Calculated properties

| compound | symmetry | method | V/N [Å^3/atom] |
|---|---|---|---|
| Mo5Ni | C2/m | r²SCAN | 15.0 |